We ran HSE06 on NbZrCN (space group Pmm2) and found that its density of states within about 0.2 eV of the Fermi level is 0.163 states/eV per atom.